diamond cubic silicon, H interstitial, charge +1, D3d symmetry, local vibrational mode: the only one, an asymmetric Si-H-Si stretch
functional: r²SCAN
proportion of the vibrational mode's kinetic energy localised on the hydrogen of the defect: 0.99
angular deviation from ⟨111⟩ of the motion of the hydrogen atom in the defect: 0 °

4H-silicon carbide in P6₃mc, C–O complex (Cᵢ–Oᵢ), 4H polytype, charge 0, C1 symmetry, local vibrational mode: the highest of 6
functional: r²SCAN
proportion of the vibrational mode's kinetic energy localised on the carbon of the defect: 0.69
fractional contribution to the mode kinetic energy from one C neighbor 1.52 Å from the defect's C: 0.19
kinetic energy fraction of the mode localized on a Si neighbor at 1.72 Å from the defect C: 0.05
proportion of the vibrational mode's kinetic energy localised on the oxygen of the defect: 0.04
vibration angle of the defect's C atom with respect to the c-axis: 3 °

α-quartz silica, Al–Li complex (Al_Si–Liᵢ), charge 0, C2 symmetry, local vibrational mode: the only one, mostly of atoms other than the defect's Al, in a phonon gap
functional: r²SCAN
fraction of the mode's kinetic energy on an O atom 1.77 Å from the defect's Al (larger fraction of 2 such atoms): 0.32
fractional contribution to the mode's kinetic energy from the smaller contributor of 2 oxygen atoms 1.77 Å from the defect's aluminum: 0.32
modal KE fraction (nearby Si, higher value of 2): 0.14
fraction of the mode's kinetic energy on a nearby Si atom (smaller contribution of 2 such atoms): 0.14

beta-silicon nitride in P6₃/m, substitutional Mg on the Si site, charge 0, Cs symmetry, local vibrational mode: the 6th highest of 6, mostly of atoms other than the defect's Mg, in a phonon gap
functional: r²SCAN
remark: may lie within the host's longitudinal optical band
modal KE fraction (N neighbour, 1.98 Å from defect Mg): 0.67
modal KE fraction (nearby Si, higher value of 2): 0.10
fraction of the mode's kinetic energy on a nearby Si atom (smaller contribution of 2 such atoms): 0.08
proportion of the vibrational mode's kinetic energy localised on the magnesium of the defect: 0.06

monoclinic hafnium oxide in P2₁/c, C interstitial, charge +2, C1 symmetry, local vibrational mode: the highest of 3
functional: r²SCAN
proportion of the vibrational mode's kinetic energy localised on the carbon of the defect: 0.64
modal KE fraction (O neighbour, 1.31 Å from defect C): 0.28
modal KE fraction (O neighbour, 1.33 Å from defect C): 0.08